amorphous SiO2 with 4.1 OH per nm², band of the O-C stretch of CH3 bonded to O (mixed with the skeletal bend at Si bonded to C and three O; Si-O stretch of O bonded to C and Si; the higher in wavenumber of 2 such; one mode per cell) at the reacting site after the step O-H* + SiPh(OMe)3 → O-SiPh(OMe)2* + MeOH, 1.5 nm² cell / PBEsol (remark: one small patch, and a learned potential made the glass; the product may have lower forms) / avg. bond length (stretching bonds) 1.423 Å
(2×1)-reconstructed Ge(100) surface with each dimer atom capped by a single H, band of the Ge-H stretch of GeH bonded to three Ge (5 modes per cell) at the reacting site before the step Ge-H* + Hf(NEtMe)4 → Ge-Hf(NEtMe)3* + HNEtMe, 1.3 nm² cell / rev-vdW-DF2 / avg. bond length (stretching bonds) 1.557 Å
Cl/Si(110), band of the symmetric Si-Cl stretch of Cl bonded to Si (one mode per cell) at the reacting site after the step SiCl2(g) + Cl* → SiCl3* (at a surface Si atom), 1.3 nm² cell / r2SCAN+rVV10 (remark: the product may have lower forms) / avg. bond length (stretching bonds) 2.036 Å / Cartesian force constant of the bonded pair projected onto the bond axis 15.1 eV/Å² / relative contribution of the named vibration to the band 74 %
NH2/NH-terminated β-Si3N4(0001) (6.0 NH2 nm⁻², 6.0 NH nm⁻²), band of the Si-C stretch of CH2 bonded to C and Si (mixed with the skeletal bend at Si bonded to C, two Cl and N; 2 modes per cell) at the reacting site after the step N-H* + Si(nPr)Cl3 → N-Si(nPr)Cl2* + HCl, 1.5 nm² cell / r2SCAN+rVV10 (remark: the product may have lower forms) / avg. bond length (stretching bonds) 1.853 Å / Cartesian force constant of the bonded pair projected onto the bond axis 15.2 eV/Å² / relative contribution of the named vibration to the band 24 %